Calculated properties

1. bixbyite In2O3 [Ia-3], Sn on In's site next to a vacancy of In, charge -1, spin 1/2, on the In site with 6 O at a mean 2.18 Å and the In site with 6 O at a mean 2.19 Å, about C1 symmetry, nucleus: In with 6 O at 2.08 to 2.28 Å, 2.28 Å from the atom with the most spin: DD-PBE0 on HSE06 geometries (remark: this charge is never the stable one; the isotropic part lacks core polarization) isotropic hyperfine coupling constant a_iso for ¹¹⁵In -118 MHz, axial component of the ¹¹⁵In hyperfine tensor, (A∥ − a_iso)/2 -1.32 MHz